Simulation summary

compound, space group, system, functional, remark, result
rutile GeO2, P42/mnm, N on O's site next to a vacancy of O, PBE0, N_O–v_O(+4) may not be converged, charge-state transition level (4+/2+) referenced to the VBM 0.55 eV
hexagonal Li2O2, P63/mmc, F on O's site, hybrid DFT (HSE06), further charges may be stable, acceptor ionization energy (0/-) 1.50 eV; charge-state transition level (0/-) under the CBM 2.94 eV
Zn4Se3S, P-43m, Se vacancy, DD-RSH-CAM, -, charge-state transition level (2+/0) referenced to the VBM 1.73 eV; charge-state transition level (2+/0) under the CBM 1.48 eV; acceptor ionization energy (0/-) 2.80 eV; charge-state transition level (0/-) under the CBM 0.42 eV; charge-state transition level (-/2-) referenced to the VBM 2.95 eV; charge-state transition level (-/2-) under the CBM 0.27 eV
quartz (silicon dioxide), P3221, complex of a phosphorus atom occupying a silicon lattice site and a magnesium atom occupying a silicon lattice site (PSi–MgSi), PBE0, the host may rearrange around Mg_Si–P_Si(+1), charge-state transition level (+/0) referenced to the VBM 1.68 eV